Computed values

Ta4SnC2As (space group P-6m2), +2.4% equibiaxial strain in (0001), other strain components zero | r2SCAN+SOC | density of states within about 0.2 eV of the Fermi level 0.350 states/eV per atom
LuRu2BP (space group Cmcm) | MACE-MPA-0 (machine-learned potential) | formation energy -0.7 eV/atom
bismuthinite (bismuth sulfide), under biaxial strain of +1.5% in the (100) plane | r2SCAN+D3(BJ) | longest distance from S to its first shell of neighbours 3.093 Å | strain normal to the (100) plane -1.323 %
Ta5W3 (space group P4/mmm) | SevenNet-l3i5 (machine-learned potential) | volume 17 Å³/atom